Calculated properties

Formula, Symmetry, Theory, E_f [eV atom⁻¹]
AgGa3As2S2, P-4m2, optB88-vdW, -0.47
K2AuLiS2, C2/m, DFT-r2SCAN, -1.08